DFT results

InGaZnO4 (P2/m), Sn on Ga's site next to a vacancy of Zn, Ga and Zn ordered in rows, charge -1, atom: Sn with 5 O at 1.96 to 2.05 Å, part of the defect by HSE06 ΔSCF on r2SCAN geometries (remark: such values missed their lab check, which had only other elements) => Sn 3d XPS chemical shift vs. Sn on the Ga site (q = +1) -0.94 eV
ferroelectric o-phase (Pca21) Hf0.5Zr0.5O2 (001) layer between two grounded Mo (110) contacts, 8 cation planes thick, ordered alloy, bcc Mo strained to fit the film, abrupt single-domain model, polarization counted from cubic fluorite, with Ta in place of all the outermost cations and 1/2 O added for each outermost cation at its top interface, polarized away from the top interface by LDA on r2SCAN+rVV10 geometries (remark: not checked against measurements) => E⊥ in the film (normal to the film plane, negative if opposing P) -3.0 MV/cm
aqueous [Bi(OH)4]⁻, seesaw, singlet by ωB97M-V/SMD//B3LYP-D4 with no outer waters => Bi charge in Knizia's intrinsic atomic orbital scheme 1.65 e, mean q_IAO per OH ligand -0.66 e, net atomic charge of the most positive H from IAO population analysis 0.374 e
Al (Fm-3m), Mn-H pair (Mn on Al's site and interstitial H), 108-site supercell, 3.35 Å apart, sharing 2 host neighbours, H beside 4 Al by r²SCAN (remark: not checked against measurements) => binding energy Eb (positive values indicate an attractive interaction) 0.035 eV
single-silanol-terminated (101) surface of α-cristobalite SiO2 with a hydroxyl density of 4.9 nm⁻², etch step (*O)2SiF2 + CH2F2(g) → (*O)SiF3 + *OCH2F (CH2F2 breaking the Si-O back bond; once the site has reacted with 1 HF), cell area 1.63 nm² by r2SCAN+rVV10 => Si-F distance at the transition state (a bond that the reaction forms) 1.66 Å, O-C distance at the transition state (a bond that the reaction forms) 2.45 Å, scissile F–C bond length in the transition structure 2.22 angstrom, scissile Si–O bond length in the transition structure 1.76 angstrom, lower limit on the imaginary-mode frequency νi at the saddle point 318 1/cm
reaction Ir(cod)(Cp)* → Ir(cyclo[CCHCHCHCH])(cod)* + H* on Ir(211), cod: 1,5-cyclooctadiene by r2SCAN+rVV10//rev-vdW-DF2 (remark: this method puts whole depositions too far uphill) => ΔE of reaction with adsorbates at infinite separation -3.64 eV
gaseous WMe5, name: pentamethyltungsten by ωB97M-V//ωB97X-D3(BJ) => W 5d component of the MO hosting the attached electron after geometry relaxation of the anion 88 %, H 1s component of the MO hosting the attached electron after geometry relaxation of the anion 9 %, r_rms (added-electron orbital, anion at its optimized geometry) 1.5 angstrom
clean rutile SnO2(110) surface, Cl atom (bonded to Sn of the surface) of the adsorbed product of the step HfCl4 → HfCl3* + Cl*, surface coverage 0.78 nm⁻² by r2SCAN+rVV10 (remark: the product may have lower forms) => Cl(adsorbate)-Sn(surface) bond distance 2.36 angstrom, height h above the top non-H atom of the adsorbate-free slab 1.0 angstrom